HfZrO4 [Pc], Ta–Sr complex (TaHf–SrHf), polar orthorhombic phase, Hf and Zr in alternate (001) planes, charge -2, spin 1/2, about C1 symmetry, nucleus: Zr with 7 O at 2.07 to 2.23 Å, 3.44 Å from the atom with the most spin by PBEsol on HSE06 geometries -> net spin on the atom (in its Voronoi cell) 0.031 electrons
4H-SiC, vanadium at the Si position paired with Cl at the C position, 4H polytype, charge +2, spin 1, on the quasi-cubic site of C and the quasi-cubic site of Si, about C3v symmetry, nucleus: Si with 4 C at 1.89 to 1.96 Å, 4.37 Å from the atom with the most spin by PBEsol on HSE06 geometries -> net spin on the atom (in its Voronoi cell) -0.001 electrons
monoclinic HfO2, Sn–In complex (SnHf–InHf), charge 0, spin 1/2, about C1 symmetry, nucleus: Hf with 7 O at 2.03 to 2.21 Å, 2.14 Å from the atom with the most spin by DD-PBE0 on HSE06 geometries (remark: a lower, rearranged state exists) -> net spin on the atom (in its Voronoi cell) -0.013 electrons
zinc-blende GaP [F-43m], O on P's site next to S on P's site, charge +1, spin 1/2, about Cs symmetry, nucleus: Ga with 4 P at 2.35 to 2.36 Å, 3.93 Å from the atom with the most spin, mean of 2 alike by r2SCAN on HSE06 geometries (remark: this charge is never the stable one) -> net spin on the atom (in its Voronoi cell) 0.021 electrons
wurtzite GaN, Sc–Mn complex (ScGa–MnGa), charge 0, spin 2, about Cs symmetry, nucleus: Sc with 4 N at 2.05 to 2.09 Å, part of the defect, 3.17 Å from the atom with the most spin by DD-PBE0 on HSE06 geometries -> net spin on the atom (in its Voronoi cell) 0.008 electrons
alpha-Al2O3 [R-3c], Cr at the Al position (CrAl), charge +1, spin 1, about C1 symmetry, nucleus: Al with 6 O at 1.83 to 2.02 Å, 2.83 Å from the atom with the most spin by r2SCAN on HSE06 geometries -> net spin on the atom (in its Voronoi cell) 0.001 electrons
rutile SnO2 [P42/mnm], vacancy–Ga complex (VO–GaSn), charge +2, spin 1/2, about Cs symmetry, nucleus: Sn with 6 O at 2.04 to 2.10 Å, 4.85 Å from the atom with the most spin, mean of 2 alike by r2SCAN on HSE06 geometries -> net spin on the atom (in its Voronoi cell) 0.000 electrons
β-Si3N4, Hf–Hf complex (HfSi–HfSi), charge -1, spin 1/2, about C1 symmetry, nucleus: Hf with 5 N at 1.98 to 2.79 Å, part of the defect and with the most spin, mean of 2 alike by r2SCAN on HSE06 geometries -> net spin on the atom (in its Voronoi cell) 0.279 electrons